NaAgO (I4/mmm), -2% uniaxial strain along [001] by PBE -> E_strained − E_unstrained 1.608 meV atom⁻¹, applied uniaxial stress (σ > 0 for tension) -1.352 GPa
ordered Mg0.5Zn0.5O (R3m), -3% biaxial strain in the (0001) plane by PBE -> E_strained − E_unstrained 17.99 meV atom⁻¹, mean in-plane normal stress in the tension-positive convention -7.830 GPa
AgLuCs2I6 (Fm-3m), +0.75% shear strain between [110] and [001] by PBEsol -> E_strained − E_unstrained 0.060 meV atom⁻¹, stress in shear 0.059 GPa
Sn3GeO8 (Cmmm), +1% uniaxial strain along [010] by PET-OMAD-S (machine-learned potential) -> E_strained − E_unstrained 1.263 meV atom⁻¹, applied uniaxial stress (σ > 0 for tension) 3.465 GPa
germanium monoselenide, 2D slab, +1.6% uniaxial strain in its plane, at right angles to a shortest lattice vector, other dimensions held by PET-OMAD-S (machine-learned potential) -> E_strained − E_unstrained 1.536 meV atom⁻¹, uniaxial stress (tension positive) 0.534 N/m
PtSr2TeO6 (I4/m), +1.5% biaxial strain in the (100) plane by PBE -> E_strained − E_unstrained 3.747 meV atom⁻¹, mean in-plane normal stress in the tension-positive convention 2.987 GPa
Ti5ZrN6 (C2/m), +2.4% uniaxial strain along [010] by GFN1-xTB (tight binding) -> E_strained − E_unstrained 5.523 meV atom⁻¹, applied uniaxial stress (σ > 0 for tension) 6.475 GPa
rock-salt lead(II) telluride (Fm-3m), +0.5% biaxial strain in the (001) plane by LDA -> E_strained − E_unstrained 0.685 meV atom⁻¹, mean in-plane normal stress in the tension-positive convention 0.682 GPa
ordered Hf0.75Zr0.25O2 (I-42m), -1% uniaxial strain along [001] by MACE-MPA-0 (machine-learned potential) -> E_strained − E_unstrained 0.947 meV atom⁻¹, applied uniaxial stress (σ > 0 for tension) -2.716 GPa
ordered Zr0.25Ti0.75O2 (Pm), +2% uniaxial strain along [100], other dimensions held by PET-OMat-S (machine-learned potential) -> E_strained − E_unstrained 2.648 meV atom⁻¹, applied uniaxial stress (σ > 0 for tension) 2.575 GPa
ordered AlAs0.5Sb0.5 (R3m), -1% biaxial strain in the (11-20) plane by PBE -> E_strained − E_unstrained 2.147 meV atom⁻¹, mean in-plane normal stress in the tension-positive convention -1.226 GPa
IrLaBa2O6 (R-3), -1.2% biaxial strain in the (0001) plane by PET-OMat-S (machine-learned potential) -> E_strained − E_unstrained 2.158 meV atom⁻¹, mean in-plane normal stress in the tension-positive convention -1.638 GPa